Calculated properties

Q: What does r2SCAN give for the (011) surface of BiRhO3 in Pnma (ending in half a plane of Rh over O and Bi)?
A: The outer atoms move out from slab middle (Rh) is -0.68 Å.

Task: estimate the r²SCAN+rVV10 result for a FeS6F2(0 1 1) slab in P-1, No. 2 (terminated by S over S and F).
Answer: outer atoms move out from slab middle (S) -0.01 Å

Q: What does r²SCAN+rVV10 give for a vacancy-ordered double perovskite SnCs2Cl6(1 1 1) slab (terminated by CsCl3 over Sn)?
A: The outer atoms move out from slab middle (Cl) is 0.02 Å and the outer atoms move out from slab middle (Cs) is -0.07 Å.

Task: estimate the r2SCAN result for the (101) surface of scheelite-type BaMoO4 in I41/a (ending in Ba over O).
Answer: outer atoms move out from slab middle (Ba) -0.28 Å

Q: What does r2SCAN give for the (001) surface of BaNb2O6 in Pmma (ending in 2 O over Nb2O2)?
A: The outer atoms move out from slab middle (O) is 0.13 Å.

Task: estimate the r²SCAN+rVV10 result for a Mg2YbSb2(11-21) slab in P-3m1, No. 164 (terminated by Mg over Sb).
Answer: outer atoms move out from slab middle (Mg) -0.81 Å

Q: What does r2SCAN give for the (100) surface of CaIrO3 in Pnma (ending in 2 O over Ca)?
A: The outer atoms move out from slab middle (O) is 0.06 Å.

Task: estimate the r2SCAN result for a Hf3Sr2O8(1 1 0) slab in C2/m, No. 12 (terminated by O over O and Sr).
Answer: outer atoms move out from slab middle (O) -0.20 Å

Q: What does r2SCAN give for a Rh4FeSi2(0001) slab in R-3m, No. 166 (terminated by Rh over Si)?
A: The outer atoms move out from slab middle (Rh) is -0.09 Å.

Q: What does r²SCAN+U give for a PtCoF6(0001) slab in R-3, No. 148 (terminated by half a plane of Co over 3 F)?
A: The outer atoms move out from slab middle (Co) is -1.96 Å.

Task: estimate the r2SCAN result for an alpha-ZnP2O6(0 1 0) slab (terminated by 2 O over Zn).
Answer: outer atoms move out from slab middle (O) 0.14 Å

Task: estimate the r2SCAN result for a Zr2Hf2C3(1 0 0) slab in C2/m, No. 12 (terminated by half a plane of C over Zr).
Answer: outer atoms move out from slab middle (C) -0.29 Å

Q: What does r²SCAN+rVV10 give for a Ge4As2Te7(0001) slab in R-3m, No. 166 (terminated by Te over As)?
A: The outer atoms move out from slab middle (Te) is 0.00 Å.

Task: estimate the r²SCAN+rVV10 result for a TlCdSb(1 0 0) slab in Pnma, No. 62 (terminated by Tl over Cd).
Answer: outer atoms move out from slab middle (Tl) -0.08 Å

Q: What does r2SCAN give for a NiMg2La(0 1 0) slab in Cmcm, No. 63 (terminated by La over 2 Mg)?
A: The outer atoms move out from slab middle (La) is -0.03 Å.

Task: estimate the r2SCAN result for a RuCaBa2O6(1 1 0) slab in Fm-3m, No. 225 (terminated by 2 O over Ba2CaRuO2).
Answer: outer atoms move out from slab middle (O) -0.23 Å

Task: estimate the r2SCAN result for a tetragonal Heusler CoRh2Sb(0 0 1) slab (terminated by half a plane of CoSb over 2 Rh).
Answer: outer atoms move out from slab middle (Sb) -0.20 Å and outer atoms move out from slab middle (Co) -0.35 Å

Q: What does r2SCAN give for a ZnP4O11(0 1 0) slab in P-1, No. 2 (terminated by half a plane of O over O, half a plane of O and P2O2)?
A: The outer atoms move out from slab middle (O) is -0.38 Å.

Task: estimate the r2SCAN result for a Zr9S2(1 1 0) slab in I41/amd, No. 141 (terminated by 2 Zr over 2 Zr).
Answer: outer atoms move out from slab middle (Zr) -0.31 Å

Task: estimate the r2SCAN result for a RuSrF6(1 0 -1) slab in P-1, No. 2 (terminated by F over F and F).
Answer: outer atoms move out from slab middle (F) -0.12 Å

Q: What does r2SCAN give for a low-temperature WLa2O6(0 0 1) slab (terminated by O over O and 2 O)?
A: The outer atoms move out from slab middle (O) is -0.15 Å.

Q: What does r2SCAN give for a GaAuV(1 0 1) slab in P4/nmm, No. 129 (terminated by Ga over V)?
A: The outer atoms move out from slab middle (Ga) is -0.26 Å.

Q: What does r2SCAN give for the (010) surface of Ru2Si3 in Pbcn (ending in Ru over 2 Si and Ru)?
A: The outer atoms move out from slab middle (Ru) is -0.08 Å.

Task: estimate the r²SCAN+rVV10 result for a NaP15(1 -1 0) slab in P-1, No. 2 (terminated by half a plane of Na over P).
Answer: outer atoms move out from slab middle (Na) -0.68 Å

Q: What does r2SCAN give for a GdB6(1 1 1) slab in Pm-3m, No. 221 (terminated by 3 B over Gd)?
A: The outer atoms move out from slab middle (B) is -0.12 Å.

Task: estimate the r2SCAN result for the (110) surface of LaRhSi in P213 (ending in La over LaRhSi).
Answer: outer atoms move out from slab middle (La) -0.22 Å

Task: estimate the r2SCAN result for a Mo2YCsO8(1 0 0) slab in P2/c, No. 13 (terminated by half a plane of Cs over O).
Answer: outer atoms move out from slab middle (Cs) -0.42 Å

Q: What does r2SCAN give for a HfSe(0001) slab in P-6m2, No. 187 (terminated by half a plane of Se over Hf)?
A: The outer atoms move out from slab middle (Se) is -0.04 Å.

Q: What does r²SCAN+rVV10 give for the (111) surface of C22H24CuN4O4 in P-1 (ending in half a plane of H over half a plane of H and H)?
A: The outer atoms move out from slab middle (H) is 0.10 Å.

Q: What does r²SCAN+rVV10 give for an AlNa3K6Sb4(10-12) slab in P63/mmc, No. 194 (terminated by half a plane of K over Sb)?
A: The outer atoms move out from slab middle (K) is -0.20 Å.

Q: What does r2SCAN give for the (001) surface of TaRu in P4/mmm (ending in half a plane of Ru over Ta)?
A: The outer atoms move out from slab middle (Ru) is -0.29 Å.

Q: What does r²SCAN+rVV10 give for a NaCl-type LaP(1 0 0) slab (terminated by LaP over LaP)?
A: The outer atoms move out from slab middle (La) is -0.08 Å and the outer atoms move out from slab middle (P) is -0.05 Å.